First-principles data

Within HSE06 on r²SCAN geometries, an O atom (bonded to 2 Ga and 1 Zn; 3.58 Å from the defect) at an O vacancy holding one H (charge +1; as H on metal; the missing O was bonded to 2 Ga and 1 Zn; nearest metals Ga at 1.6 Å, Zn at 2.4 Å, Ga at 2.4 Å, Ga at 3.1 Å and Ga at 3.1 Å) in amorphous Ga-Zn mixed oxide with a molar Ga-to-Zn ratio of 2:1 (remark: such values missed their lab check; a learned potential made the glass) is found to have a ¹⁷O quadrupolar coupling constant C_Q of 5.87 MHz.